{"formula": "Ag3Ge5As2P4", "sg": "I-42m, no. 121", "xc": "r2SCAN meta-GGA", "total magnetic moment per atom [μ_B/atom]": 0.00}
{"formula": "InMg", "sg": "P4/mmm, no. 123", "xc": "r2SCAN+rVV10", "total magnetic moment per atom [μ_B/atom]": 0.00}